Simulation summary

Fe2Pt2Pd5 (C2/m), (001) surface, 7.8 Å film by DFT-r2SCAN -> magnetic moment per atom 1.05 μB/atom
(010) Y6P5As surface (C2/m), 17.9 Å slab by GAM (remark: doubtful: it includes the strain energy of another functional's geometry) -> surface formation energy 1.38 J/m^2
TaNiGe (tantalum nickel germanide) (Pnma), (010) slab, 7.5 Å slab by SG4 (remark: doubtful: it includes the strain energy of another functional's geometry) -> surface formation energy 2.67 J/m^2
SrPt2ZnGe (I-4m2), (100) surface, 10.8 Å film by BEEF-vdW -> DOS within ~0.2 eV of EF 0.463 states/eV per atom